Calculated properties

[GAM] CsMg3ZnPAs2 (space group No. 25), (010) biaxial strain, ε = -1.5%: median energy of the optical transitions = 3.874 eV, energy relative to the unstrained cell = 2.926 meV/atom, mean in-plane stress, positive in tension = -1.116 GPa
[M05-2X] Pb2ZrTiN4 (space group No. 99), in the unit cell of Ba2ZrTiN4: theoretical smallest direct gap = 3.453 eV
[r2SCAN+D3(BJ)] C5FeO5 (space group No. 15), external pressure of 1 GPa (remark: doubtful): hole mass (harmonic mean over directions) = 5.737 m_e
[GFN1-xTB (tight binding)] B4NP2As (space group P3m1), at 5 GPa: volume = 11 Å³/atom